Formula  Case  Functional  Remark  Result
α-cristobalite SiO2(101) with 4.9 single silanols per nm²  band of the Si-O stretch of OH bonded to Hf and Si (one mode per cell) at the reacting site before the step O-HfCl3* + H2 → O-HfHCl2* + HCl (earlier: HfCl4 binds at O-H and loses Cl as HCl), 1.6 nm² cell  r²SCAN+rVV10  -  average bond length for the stretching mode 1.675 Å; Cartesian interatomic force constant along the bond 18.7 eV/Å²
Si(001)-2×1 with all other surface sites capped by H  band of the antisymmetric Si-H stretch of SiH3 bonded to C (mixed with the antisymmetric Si-H stretch of SiH3 bonded to Si; one mode per cell) at the reacting site after the step Si2H6(g) → SiH3* + SiH3* (at the two atoms of one dimer (bare Si and bare C)), cell covering 2.4 square nanometres  r²SCAN+rVV10  the product may have lower forms  average bond length for the stretching mode 1.485 Å; Cartesian interatomic force constant along the bond 16.4 eV/Å²; assigned motion's contribution to the vibrational band 53 %